First-principles data

1. YRuZn in Pnma: r2SCAN dNN(Ru–Zn) 2.57 Å, dNN(Y–Ru) 2.91 Å
2. Nb2Mn3Ru in P63/mmc: r2SCAN minimum Mn–Mn interatomic distance 2.43 Å, dNN(Mn–Ru) 2.53 Å, dNN(Nb–Mn) 2.92 Å
3. CuCd2(PO4)2 in P-1: r²SCAN+U dNN(P–O) 1.53 Å, dNN(Cu–O) 1.93 Å, dNN(Cd–O) 2.25 Å
4. Y3Ni4Zn2 in C2/m: r2SCAN dNN(Ni–Zn) 2.42 Å, dNN(Y–Ni) 2.74 Å
5. LaCo4Si in Cmmm: r2SCAN minimum Co–Co interatomic distance 2.43 Å, dNN(Co–Si) 2.53 Å, dNN(La–Co) 2.76 Å
6. Sr3GeS4 in Pmm2: r²SCAN+rVV10 dNN(Ge–S) 2.54 Å, dNN(Sr–S) 2.92 Å
7. LuNb3(PO4)6 in R3: r2SCAN dNN(P–O) 1.49 Å, dNN(Nb–O) 1.94 Å, dNN(Lu–O) 2.16 Å
8. Zr6AlSn in P-6m2: r2SCAN minimum Zr–Zr interatomic distance 3.05 Å, dNN(Zr–Al) 3.11 Å, dNN(Zr–Sn) 3.12 Å
9. KSn2Se4 in Cm: r²SCAN+rVV10 dNN(Sn–Se) 2.48 Å, dNN(K–Se) 3.27 Å
10. Zn(NO3)2 in R-3: r2SCAN dNN(N–O) 1.25 Å, dNN(Zn–O) 2.07 Å
11. VSe4At in C2/c: r²SCAN+rVV10 minimum Se–Se interatomic distance 2.33 Å, dNN(V–Se) 2.55 Å, minimum At–At interatomic distance 3.24 Å
12. La2Pt4ZnGe3 in P-4m2: r2SCAN dNN(Pt–Ge) 2.47 Å, dNN(Pt–Zn) 2.54 Å, dNN(La–Zn) 3.32 Å
13. Ac2N2Se in C2/c: r2SCAN minimum N–N interatomic distance 1.41 Å, dNN(Ac–N) 2.38 Å, dNN(Ac–Se) 3.20 Å
14. FeAlW2O8 in P-1: r²SCAN+U dNN(W–O) 1.83 Å, dNN(Al–O) 1.88 Å, dNN(Fe–O) 1.94 Å
15. Sc2HfRu3Si3 in Amm2: r2SCAN dNN(Ru–Si) 2.42 Å, dNN(Sc–Si) 2.69 Å, dNN(Hf–Si) 2.70 Å
16. ScTiV2O6 in R3: r²SCAN+U dNN(Ti–O) 1.92 Å, dNN(Sc–O) 2.03 Å, dNN(V–O) 2.03 Å